According to r²SCAN, Ru2Si (No. 139) has an E_form of -0.37 eV per atom. At the r²SCAN level, TiCuGa (F-43m) shows an E_form of -0.29 eV per atom. At the r2SCAN+rVV10 level, AlGe2Si2As (No. 156) shows an E_form of -0.16 eV per atom. At the GGA-PBEsol level, Rb3P6N11 (No. 100) shows an E_form of -0.42 eV per atom. According to rev-vdW-DF2, Sr2Te5Cl2 (No. 63) has an E_form of -1.23 eV per atom. According to r2SCAN+U, CuBe3AlO5 (No. 160) has an E_form of -2.78 eV per atom. According to r²SCAN, NbCu7 (No. 225) has an E_form of 0.23 eV per atom. According to r²SCAN, PtAuInBi (P21/m) has an E_form of -0.32 eV per atom.